Computed values

## Hf3C2N (Immm, no. 71), (001)-oriented surface, d_slab = 19.4 Å
PBE results
remark: doubtful: it includes the strain energy of another functional's geometry
surface energy: 3.97 J/m2

## V6Bi3Sb (R3m, no. 160)
MS2 results
remark: doubtful: it includes the strain energy of another functional's geometry
formation energy referenced to the R-3m phases of V3Sb2 and V3Bi2: 14.36 meV/atom

## Sc2InGaO6 (R3, no. 146), neutral point defect Sc_i, 40 atoms per supercell, pure elements as reference
PBEsol results
remark: doubtful: it includes the strain energy of another functional's geometry
energy of formation: 0.70 eV

## ZrSnS4 (P2/m, no. 10), sheet, layer number N = 1
B3LYP results
computed energy gap: 1.51 eV

## Co3Ni2Si10 (C2/m, no. 12), point defect Al_Si (next to 2 Co and 2 Ni), 5% Al doping
LDA results
density of electronic states g(E) within roughly 0.4 eV on either side of the Fermi level: 0.260 states/eV per atom

## TaNb2N3 (Amm2, no. 38), point defect Hf_Ta, 1 in every 5 substituted
PET-OMAD-S (machine-learned potential) results
ΔE_sub: -0.57 eV

## RbAuI3 (C2/m)
PBEsol results
formation energy per atom: -0.85 eV per atom

## MoSeTe (P-3m1, no. 164), sheet, 2-layer
HSE06@PBE results
EA: 4.06 eV